DFT results

orthorhombic Hf<sub>3</sub>NSi (Cmcm), (110) slab, 6.4 Å film / r2SCAN / density of electronic states g(E) within roughly 0.2 eV on either side of the Fermi level: 0.669 states/eV per atom
hexagonal AlCu<sub>3</sub>Ti<sub>2</sub> (P6<sub>3</sub>/mmc), Al<sub>Ti</sub><sup>0</sup> center, 36-atom cell / r2SCAN / average outward relaxation of the first-neighbor shell around the defect: 0.001 Å / displacement d<sub>max</sub> of the most displaced host atom: 0.065 Å
orthorhombic MgSr<sub>5</sub>Zn<sub>2</sub> (Fmmm), Mg<sub>Zn</sub><sup>0</sup> center, 32-atom cell / r2SCAN+SOC / density of electronic states g(E) within roughly 0.4 eV on either side of the Fermi level: 1.057 states/eV per atom
orthorhombic Al<sub>2</sub>GaP<sub>3</sub> (Cmc2<sub>1</sub>), (110) slab, 7.6 Å film / SevenNet-l3i5 (machine-learned potential) / surface energy per unit area: 0.79 J/m^2